Computed values

[r2SCAN] palladium copper antimonide Pd2CuSb (Fm-3m): perceptual lightness L* = 71, CIELAB a* = 0.00, CIELAB b* (+ yellow, − blue) = -3, C* value in CIELAB color space = 3
[r²SCAN+rVV10] rubidium lutetium magnesium selenide RbLuMgSe3 (Cmcm): a-axis hole mass mh,a = 0.49 m₀, hole eff. mass (b direction) = 2.2 m₀, c-axis hole effective mass = 2.6 m₀
[r²SCAN+rVV10] CaHI (P4/nmm): splitting of the top two valence bands = 0.33 eV
[r2SCAN] intermetallic CaRh2Zn2 (P4/mbm): Rh 4d PDOS per atom integrated over occupied states = 8.9, barycentre of the filled part of the Rh 4d band referenced to the Fermi energy = -1.74 eV, Zn 3d PDOS per atom integrated over occupied states = 10, barycentre of the filled part of the Zn 3d band referenced to the Fermi energy = -6.88 eV
[r2SCAN] sodium promethium plutonium sulfide Na4Pm3PuS8 (R-3m): conduction-band density-of-states effective mass = 9.0 m₀, Nc at 300 K = 6.8e+20 cm⁻³, spacing of the two lowest conduction bands in the spin channel of the CBM = 0.03 eV, ΔE from CBM to opposite-spin CBM = 0.42 eV, DOS effective mass m*_DOS (holes) = 12 m₀, effective valence band density of states (300 K) = 1.1e+21 cm⁻³
[r²SCAN+rVV10] C4H4N2 (P21/c): stiffness coefficient c11 = 21.2 GPa, stiffness coefficient c12 = 6.0 GPa, stiffness coefficient c13 = 12.2 GPa, stiffness coefficient c22 = 18.2 GPa, stiffness coefficient c23 = 5.3 GPa, stiffness coefficient c33 = 26.1 GPa
[r2SCAN] LaYSn6 (P4/mmm): C_abs/V of a small sphere in water (400–700 nm) = 12 μm²/μm³, C_abs/V of a small sphere in water (700–1350 nm) = 2.8 μm²/μm³
[r2SCAN] yttrium cobalt silicide YCo2Si4 (Pnma): real permittivity ε′ at 633 nm = 16, imaginary part of the dielectric constant at a wavelength of 633 nm = 19
[r²SCAN+rVV10] MgSe4Tm2 spinel: stiffness coefficient c11 = 80.3 GPa, stiffness coefficient c12 = 51.6 GPa, stiffness coefficient c44 = 29.4 GPa
[r2SCAN] intermetallic HfNbSn (P4/nmm): ρλ along the worst axis = 26.4 ×10⁻¹⁶ Ω m²
[r2SCAN] intermetallic Zr2CoCu (Amm2): zz component of the Co electric-field-gradient tensor in its principal axis system = 4.82 ×10²¹ V/m², electric field gradient asymmetry η at the cobalt nucleus = 0.36, magnitude of e²qQ/h at the Co site = 49.0 MHz, highest ν_NQR(Co) = 10.4 MHz, zz component of the Cu electric-field-gradient tensor in its principal axis system = 5.41 ×10²¹ V/m², electric field gradient asymmetry η at the copper nucleus = 0.03
[r2SCAN] delafossite AgScO2 (R-3m): conduction-band density-of-states effective mass = 0.79 m₀, Nc at 300 K = 1.8e+19 cm⁻³, energy offset of the second conduction band from the first = 2.04 eV, effective mass (holes) = 0.94 m₀, DOS effective mass m*_DOS (holes) = 4.0 m₀, effective valence band density of states (300 K) = 2e+20 cm⁻³
[r2SCAN] yttrium nickel gallium silicide Y2Ni3GaSi4 (P-4m2): G = 68.2 GPa, modulus of elasticity = 176 GPa, Poisson ratio = 0.29, D_calc = 5.86 g/cm³, bulk modulus (K) = 138 GPa, universal anisotropy = 0.36
[r2SCAN] C2ClLa2 (C2/c): stiffness coefficient c44 = 31.5 GPa, stiffness coefficient c55 = 30.2 GPa, stiffness coefficient c66 = 35.7 GPa, stiffness coefficient c15 = 2.2 GPa, stiffness coefficient c25 = -11.6 GPa, stiffness coefficient c35 = 14.9 GPa
[r2SCAN] NiRh4Pt3 (I4/mmm): perceptual lightness L* = 90, CIELAB a* = 0.00, CIELAB b* (+ yellow, − blue) = 3, C* value in CIELAB color space = 3
[r2SCAN] LuN7Si4Sr (P63mc): N 2p PDOS per atom integrated over occupied states = 4.5, occupied N 2p band center relative to the valence band maximum = -3.43 eV
[r2SCAN] Hf2VFe5B2 (P4/mbm): B 2p PDOS per atom integrated over occupied states = 2.7, barycentre of the filled part of the B 2p band referenced to the Fermi energy = -3.88 eV
[r2SCAN] La3Co2Si4 (C2/m): La 5d PDOS per atom integrated over occupied states = 2.3, barycentre of the filled part of the La 5d band referenced to the Fermi energy = -2.45 eV, La 4f PDOS per atom integrated over occupied states = 0.2, barycentre of the filled part of the La 4f band referenced to the Fermi energy = -1.66 eV, Co 3d PDOS per atom integrated over occupied states = 7.9, barycentre of the filled part of the Co 3d band referenced to the Fermi energy = -1.97 eV
[r²SCAN+U] lithium cobalt manganese oxide Li5Co2MnO8 (P1): conduction-band density-of-states effective mass = 28 m₀, Nc at 300 K = 3.6e+21 cm⁻³, spacing of the two lowest conduction bands in the spin channel of the CBM = 0.27 eV, effective mass (holes) = 10 m₀, DOS effective mass m*_DOS (holes) = 13 m₀, effective valence band density of states (300 K) = 1.2e+21 cm⁻³
[r2SCAN] magnesium palladium antimonide MgPd4Sb (Cmmm): stiffness coefficient c44 = 64.7 GPa, stiffness coefficient c55 = 1.7 GPa, stiffness coefficient c66 = 67.4 GPa
[r2SCAN] intermetallic MgRh2Sn2 (P4/mbm): ε″ (interband, 0.5 eV) = 81, ε″ (interband, 0.75 eV) = 27, ε″ (interband, 1 eV) = 19, ε″ (interband, 1.25 eV) = 23, ε″ (interband, 1.5 eV) = 25, ε″ (interband, 2 eV) = 18
[r2SCAN] C2Hf4STe (P-6m2): perceptual lightness L* = 74, CIELAB a* = 3, CIELAB b* (+ yellow, − blue) = 11, C* value in CIELAB color space = 11
[HSE06] cubic O3PbV (Pm-3m): calculated VBM–CBM gap = 0.44 eV
[r2SCAN] lithium europium oxide LiEuO2 (Pnma): closest Li–O contact distance = 1.89 Å, closest Eu–O contact distance = 2.26 Å